DFT results

Within r2SCAN+rVV10, MoO₂Cl₂ adsorbed on H-terminated Si(100)-(2×1) with one H per dimer atom (coverage 0.85 per nm², intact) (remark: at best metastable, as a reacted form is lower in r2SCAN+rVV10) is found to have a surface deformation energy of 0.02 eV, an adsorbate distortion energy of 0.03 eV, an interaction energy of the deformed adsorbate and surface of -0.49 eV, a nonlocal dispersion component of E_ads of -0.32 eV, a ΔZPE_ads of 0.01 eV and a highest adsorbate harmonic frequency of 1022 cm⁻¹.
Within r2SCAN+rVV10, CF₃COOH on an amorphous SiO₂ surface with an Si-CH₃ density of 4.1 nm⁻² (coverage 0.69 per nm², intact) (remark: one small patch, and a learned potential made the glass) is found to have a surface deformation energy of 0.11 eV, an adsorbate distortion energy of 0.03 eV, an interaction energy of the deformed adsorbate and surface of -0.86 eV and a nonlocal dispersion component of E_ads of -0.36 eV.